First-principles data

Compound  Symmetry  Theory  Result
La2AuZn3Ge4  P-4m2  r2SCAN  ρ × λ (worst axis) 87.8 ×10⁻¹⁶ Ω m²
ordered Sr0.5Ca0.5Pd  P4/mmm  r2SCAN  ρ × λ (worst axis) 28.2 ×10⁻¹⁶ Ω m²
Hf3VC2As2  P3m1  r2SCAN  ρ × λ (worst axis) 53.0 ×10⁻¹⁶ Ω m²
Ni6IrZn5  Immm  r2SCAN  ρ × λ (worst axis) 18.1 ×10⁻¹⁶ Ω m²
Cr3Mn3B8  Pmm2  r2SCAN  ρ × λ (worst axis) 23.1 ×10⁻¹⁶ Ω m²; current spin polarization -16 %
Sc3Pt4In4  Immm  r2SCAN  ρ × λ (worst axis) 35.0 ×10⁻¹⁶ Ω m²
V2As  Cmce  r2SCAN  ρ × λ (worst axis) 92.8 ×10⁻¹⁶ Ω m²
SrLa4Te6  Cmcm  r²SCAN+rVV10  ρ × λ (worst axis) 781 ×10⁻¹⁶ Ω m²
NbW4Ir5  P4/mmm  r2SCAN  ρ × λ (worst axis) 14.5 ×10⁻¹⁶ Ω m²
RhPt3Sn  Cmcm  r2SCAN  ρ × λ (worst axis) 26.0 ×10⁻¹⁶ Ω m²; current spin polarization 8 %
ScPd2Si3  C2/m  r2SCAN  ρ × λ (worst axis) 29.1 ×10⁻¹⁶ Ω m²
YPdAsO  P4/nmm  r2SCAN  ρ × λ (worst axis) 660 ×10⁻¹⁶ Ω m²
MgZr4C2Bi  P-6m2  r2SCAN  ρ × λ (worst axis) 62.2 ×10⁻¹⁶ Ω m²
CaNi4Zn  P-6m2  r2SCAN  ρ × λ (worst axis) 16.7 ×10⁻¹⁶ Ω m²; current spin polarization 42 %
V3W3Mo  P-1  r2SCAN  ρ × λ (worst axis) 12.4 ×10⁻¹⁶ Ω m²
Mg2Pd6P  Immm  r2SCAN  ρ × λ (worst axis) 20.7 ×10⁻¹⁶ Ω m²
Ti2VB6  P6/mmm  r2SCAN  ρ × λ (worst axis) 10.2 ×10⁻¹⁶ Ω m²
Y6MnGa2  P-62m  r2SCAN  ρ × λ (worst axis) 89.6 ×10⁻¹⁶ Ω m²; current spin polarization 1 %
Lu2Au2In  P4/mbm  r2SCAN  ρ × λ (worst axis) 28.4 ×10⁻¹⁶ Ω m²
Ti6PdSn2  P-62m  r2SCAN  ρ × λ (worst axis) 71.4 ×10⁻¹⁶ Ω m²
NiGa3  Pnma  r2SCAN  ρ × λ (worst axis) 14.8 ×10⁻¹⁶ Ω m²
La3Ir2Cu3  Cmcm  r2SCAN  ρ × λ (worst axis) 43.5 ×10⁻¹⁶ Ω m²
Sc2FeRh5B2  P4/mbm  r2SCAN  ρ × λ (worst axis) 56.0 ×10⁻¹⁶ Ω m²; current spin polarization 44 %
Ni5Pt  Cm  r2SCAN  ρ × λ (worst axis) 11.9 ×10⁻¹⁶ Ω m²; current spin polarization 51 %
Mg2NiPd9  P4/mmm  r2SCAN  ρ × λ (worst axis) 12.9 ×10⁻¹⁶ Ω m²; current spin polarization 24 %
ScMg2Rh  I4/mmm  r2SCAN  ρ × λ (worst axis) 17.9 ×10⁻¹⁶ Ω m²
KGa  Pnma  r2SCAN  ρ × λ (worst axis) 419 ×10⁻¹⁶ Ω m²
Sr2ZnSn2  C2/m  r2SCAN  ρ × λ (worst axis) 232 ×10⁻¹⁶ Ω m²
Sr3Mg2In4  C2/m  r2SCAN  ρ × λ (worst axis) 36.9 ×10⁻¹⁶ Ω m²
TaNbCSe2  P3m1  r²SCAN+rVV10  ρ × λ (worst axis) 451 ×10⁻¹⁶ Ω m²
Ac3Ni2MnO9  P-3m1  r²SCAN+U  ρ × λ (worst axis) 121 ×10⁻¹⁶ Ω m²; current spin polarization 100 %
La2CoNi3Si4  P-4m2  r2SCAN  ρ × λ (worst axis) 13.7 ×10⁻¹⁶ Ω m²; current spin polarization 33 %